Simulation summary

When monoclinic (P21/c) ZrO2 with La on 6.25% and Al on 6.25% of cation sites and compensating vacancies on 3.12% of O sites (fully relaxed Zr28La2Al2O62 supercell, one special quasi-random structure) is calculated with r2SCAN+rVV10 (remark: not checked against measurements; the polar phase is strongly distorted), the E − E_Pca2_1 is -15.9 meV per formula unit.

We ran DFT-PBEsol on the non-polar Pbcn phase of HfO2 with 6.25% of the cations replaced by In and 6.25% by Ta (fully relaxed Hf28In2Ta2O64 supercell, one special quasi-random structure) (remark: not checked against measurements) and found that its E − E_Pca2_1 is 45.1 meV per formula unit.

We ran DFT-PBEsol on Ga,Nb co-doped antipolar orthorhombic Pbca HfO2 with 12.5% Ga and 12.5% Nb on the cation sites (fully relaxed Hf24Ga4Nb4O64 supercell, one special quasi-random structure) (remark: not checked against measurements) and found that its E − E_Pca2_1 is 10.5 meV per formula unit.

We ran DFT (r2SCAN) on tetragonal (P42/nmc) Hf0.5Zr0.5O2 co-doped with Al on 6.25% and Ge on 3.12% of the cation sites, with compensating vacancies on 1.56% of the O sites (fully relaxed Zr15Hf14Al2GeO63 supercell, one special quasi-random structure) (remark: the same calculation in r2SCAN+rVV10 missed its lab check; the tetragonal cell is distorted, and is tetragonal only on average) and found that its E − E_Pca2_1 is -19.6 meV per formula unit.